| Formula | Symmetry | Case | Functional | Work function [eV] |
|---|---|---|---|---|
| hexagonal diamond Sn | P63/mmc | (0001) surface, 15.2 Å film, hydrogen-capped | revPBE+D3(BJ) | 4.2 |
| Sn3H | - | free-standing 2D crystal, outermost H replaced by Cl | PBEsol | 6.1 |
| ordered W0.5Mo0.5Ge0.5Si1.5 | Amm2, orthorhombic | (010) facet, 6.9 Å thick layer | PBE | 4.3 |
| AuNiSn | - | (001)-cut slab, thickness of about 12 Å, with substitution of the outermost Sn by Sb | r2SCAN+rVV10 | 4.8 |
| CoAuSi4 | R-3m, rhombohedral | (11-20) facet, 3.9 Å thick layer | PBE | 4.7 |
| WS2 | - | vanadium-on-tungsten substitution in a sheet, x_V = 25% | LDA | 6.0 |
| Hf2ZrCN2 | P-3m1, trigonal | (10-10) facet, 8.4 Å thick layer | PBE | 3.8 |
| CrB-type VB | - | (001) facet, 4.5 Å thick layer | PBEsol | 4.2 |